DFT results

At the LAK level, HfVSi [No. 129] (r2SCAN-optimized geometry) shows a product ρλ of resistivity and mean free path (constant mean free path, along a) of 13.3 ×10⁻¹⁶ Ω m², a product ρλ of resistivity and mean free path (constant mean free path, along c) of 30.5 ×10⁻¹⁶ Ω m² and a product ρλ of resistivity and mean free path (constant mean free path, from the conductivity's mean over directions) of 16.4 ×10⁻¹⁶ Ω m².
According to HSE06-D3(BJ)//r2SCAN+rVV10, the reaction N-H* + SiMe3(NMe2) → N-SiMe3* + HNMe2 (first ligand exchange) on amorphous Si3N4 with 4.3 NH2 and 4.3 NH per nm² (1.16 nm² cell) (remark: not checked against measurements; one patch of a glass that a learned potential made) has an adsorption energy before reaction (negative if bound) of -0.75 eV and a reaction energy (from the separated reactants to the separated products, at the best site found) of -0.73 eV.
At the optB88-vdW//rev-vdW-DF2 level, splitting of chemisorbed SiBr₃I into adsorbed SiBr₃ and an iodine adatom on Si-terminated C54-type TiSi₂(111) (remark: the same calculation in rev-vdW-DF2 missed its lab check) shows an activation barrier from the adsorbed reactant of 0.17 eV and an energy of the transition state relative to the gas-phase reactant of -0.46 eV.
At the RPBE//r2SCAN+rVV10 level, the removal of one surface atom as Cu(g) on O-adsorbed Cu(110) (θ = 8.4 O/nm², initially adsorbate-free surface) (0.72 nm² surface cell) (remark: not checked against measurements; a rebuilt layer, which a real surface needn't reach; an upper bound) shows a removal energy (at the easiest site found, with any ligands taken from the surface) of 2.96 eV.
According to r2SCAN+rVV10, a 4-layer stack of H-MoTe2 in AbA BcB CbC BcB stacking (sites lettered from the bottom, anions in capitals) (remark: not checked against measurements) has a share of the conduction band minimum on layer 1 from the bottom of 15 %, a share of the conduction band minimum on layer 2 from the bottom of 33 %, a share of the conduction band minimum on layer 3 from the bottom of 37 % and a share of the conduction band minimum on layer 4 from the bottom of 15 %.
According to r2SCAN ΔSCF on HSE06 geometries, an O atom (bonded to 2 Si at 1.64 Å with an angle of 143°; 4.1 Å from the defect's centre; 0.1 Å into the Si from the interface) at a Si dangling bond (backed by three Si) (charge -1; 0.2 Å into the Si from the interface) in a stack of HfSiO4 on Si(001) (remark: atoms' shifts narrowly missed their lab check; one small model of the interface) has a core-level O 1s binding-energy shift (relative to the same atom without the defect) of -0.35 eV.
According to binary-encounter-Bethe (BEB) theory on Hartree-Fock orbitals with an ωB97M-V threshold, gaseous Mo(CO)3(PMe3) (name: tricarbonyl(trimethylphosphine)molybdenum) (remark: not checked against measurements; Hartree-Fock's electronic state may differ from DFT's) has a total electron-impact ionization cross section at 8 eV of 0.179 Å², a total electron-impact ionization cross section at 10 eV of 1.34 Å², a total electron-impact ionization cross section at 12 eV of 2.56 Å², a total electron-impact ionization cross section at 15 eV of 4.45 Å², a total electron-impact ionization cross section at 20 eV of 9.23 Å² and a total electron-impact ionization cross section at 30 eV of 17.1 Å².
According to PBEsol ΔSCF on r2SCAN geometries, a substitutional O atom adjacent to a substitutional Al atom in cubic diamond (C) (charge +1, atom: Al with 1 O at 1.75 Å and 3 C at 1.76 Å, part of the defect) (remark: such values missed their lab check, which had only other elements) has a core-level Al 2p binding-energy shift (relative to Al on C's site at charge -1) of 3.10 eV.